DFT results

| Crystal | Symmetry | System | Theory | Remark | Result |
|---|---|---|---|---|---|
| RhCoTiSi | Cmmm | (001) biaxial strain, ε = +1% | DFT-r2SCAN | - | volume per atom 13 A^3/atom |
| MoCoY2O6 | R-3 | - | r²SCAN-L | not the ground state | highest spin moment of any atom 1.342 μ_B |
| BeZn4Se3Te2 | Imm2 | - | DFT-PBEsol | - | volume per atom 23 A^3/atom |
| C4H4TlI3N2 | P-1 | - | HSE06+D3(BJ) | - | volume per atom 20 A^3/atom |
| La2Ba2O5 | P21/c | (001) biaxial strain, ε = +0.75% | GW (G0W0 from PBEsol) | - | computed Eg 5.5 eV |
| Sr2TeSeV4O16 | C2/m | +1.5% uniaxial strain along [100], other dimensions held | DFT-r2SCAN | doubtful | directional harmonic mean hole mass ⟨1/mh*⟩⁻¹ 2.766 m_0 |
| SnTlCsF6 | P312 | - | SevenNet-l3i5 (machine-learned potential) | - | elastic stiffness c44 6.36 GPa; polycrystalline Poisson's ratio ν (Hill average) 0.356; polycrystalline longitudinal sound velocity 2.271 km/s; vt (polycrystal) 1.073 km/s; θD^el 123.6 K |
| B20 manganese monosilicide | P213 | +1.5% [001] uniaxial strain | MACE-MPA-0 (machine-learned potential) | - | strain energy Es 2.433 meV/atom; σ (uniaxial, tension positive) 4.364 GPa |
| Co2Mn | Fd-3m | - | WC | - | average DOS within approximately ±0.2 eV of the Fermi level 1.136 states/eV per atom; spin polarisation near the Fermi level -52.12 %; highest spin moment of any atom 3.274 μ_B |
| Ca5BaO6 | C2/m | +3% biaxial strain parallel to (001), zero out-of-plane strain | DFT-r2SCAN | doubtful | directional harmonic mean hole mass ⟨1/mh*⟩⁻¹ 1.027 m_0 |
| LuSbO4 | I41/amd | - | DFT-PBEsol | - | threshold energy for strong absorption (10 per micrometer) 3.208 eV; power reflection coefficient at 589 nm 17.00 %; RI at 589 nm 2.402; absorption index k at 589 nm 0.058; RI at 193 nm 2.104; absorption index k at 193 nm 0.743 |
| InScLu2N | P4/mmm | - | DFT-PBEsol | without LO-TO splitting | highest-frequency Γ mode without LO–TO splitting 462 cm^-1 |